{"compound": "wurtzite aluminum nitride", "space_group": "P6_3mc, hexagonal", "system": "lithium-hydrogen pair (Li_Al–H_i), charge +1, spin 1, about Cs symmetry, nucleus: N with 4 Al at 1.88 to 1.90 Å, 2.92 Å from the atom with the most spin, mean of 2 alike", "method": "r2SCAN on HSE06 geometries", "remark": "the ground state is unsure; in a test radical the isotropic part was over 25% off the all-electron value", "isotropic hyperfine parameter A_iso of ¹⁴N [MHz]": 1.48, "dipolar hyperfine coupling T of ¹⁴N (A∥ = A_iso + 2T) [MHz]": 1.24}